1. monoclinic HfO2 (space group P21/c), Cr on Hf's site, charge -1, 3 unpaired electrons: r²SCAN + T-matrix (remark: not checked against measurements; the defect's scattering is probably a little low; a charged defect's resonance can depend on the cell's size; leaves out scattering by the defect's spin or reorientation; the host's anharmonic force constants fit less well than usual) lowest resonant phonon-scattering frequency, sharp or broad, from the scattering phase shifts 4.3 THz
2. gas-phase dissociation LaH(iPr)2⁺ → La(iPr)2 + H⁺: ωB97M-V//ωB97X-D3(BJ) (remark: not checked against measurements) energy of dissociation at 0 K 10.11 eV